| compound | symmetry | case | functional | mean outward NN displacement Δr around the defect [Å] | maximum host-atom displacement Δr_max [Å] |
|---|---|---|---|---|---|
| fluorite strontium fluoride | Fm-3m | point defect V_F⁰, supercell of 24 atoms | LDA | 0.021 | 0.021 |
| WMoSeTe3 | P3m1 | neutral Se vacancy, 24-atom cell | rev-vdW-DF2 | -0.018 | 0.038 |
| LaYNb2O8 | C2 | point defect V_O⁰ (site 3 of 4), supercell of 24 atoms | PBE | -0.081 | 0.188 |
| ordered W0.25Mo0.75S2 | P-6m2 | point defect W_Mo⁰ (site 2 of 2), supercell of 48 atoms | PBE+D3(BJ) | 0.002 | 0.005 |
| GaAl5As4Sb2 | P1 | point defect V_Sb⁰ (next to 3 Al and 1 Ga), supercell of 24 atoms | PBEsol | -0.244 | 0.592 |
| Cu2InAlO4 | P-3m1 | point defect V_O⁰ (next to 3 Al and 1 Cu), supercell of 32 atoms | PBE | -0.098 | 0.460 |
| WMoP2Cl2 | P3m1 | point defect V_W⁰, supercell of 24 atoms | PBE+D3(BJ) | -0.110 | 0.210 |
| silica | Pna2_1 | point defect V_O⁰ (site 2 of 2), supercell of 24 atoms | PBEsol | -0.299 | 0.587 |
| ordered SnS1.75Se0.25 | Pm | point defect V_S⁰ (site 7 of 7), supercell of 24 atoms | PBE+D3(BJ) | 0.016 | 0.685 |
| β-titanium trichloride | P6_3/mcm | point defect V_Ti⁰, supercell of 24 atoms | PBE+D3(BJ) | 0.047 | 0.363 |
| Si2SnGe | P-4m2 | neutral Ge-on-Si antisite, 32-atom cell | PBE | 0.043 | 0.045 |
| MgCuAl2 | Cmcm | neutral Cu vacancy, 32-atom cell | r2SCAN | -0.024 | 0.108 |
| Zn5SSe3Te | Imm2 | point defect V_Se⁰ (site 2 of 3), supercell of 30 atoms | r2SCAN | -0.139 | 0.757 |
| YCoGa5 | P4/mmm | neutral Y vacancy, 28-atom cell | PBE | -0.129 | 0.164 |
| LiRh | P-6m2 | point defect V_Rh⁰, supercell of 36 atoms | PBEsol | -0.007 | 0.051 |
| In3PAs2 | P3m1 | point defect V_P⁰, supercell of 24 atoms | PBEsol | -0.205 | 0.703 |